First-principles data

Within harmonic transition-state theory on RPBE//rev-vdW-DF2, the reaction N2H4* → NH2NH* + H* on Ir(111) precovered with 1.2 (MeCp) per nm² (1.61 nm² cell) (remark: any barrier to entering the layer is left out) is found to have a log10 γ (reaction probability per gas-phase collision with the surface, no blocking by the layer, 300 °C) of -6.1.

the reaction Pt(MeCp)(CH3)3* → Pt(MeCp)(CH3)2* + CH3* on Si-terminated PtSi(011) (axes b < a < c) precovered with 3.8 N(CH3)2 per nm² (surface cell area 1.58 nm²) was studied in harmonic transition-state theory on RPBE//rev-vdW-DF2 (remark: may be too fast, as any rise to the separated fragments isn't counted), where its log10 γ (reaction probability per gas-phase collision with the surface, no blocking by the layer, 300 °C) equals -23.6.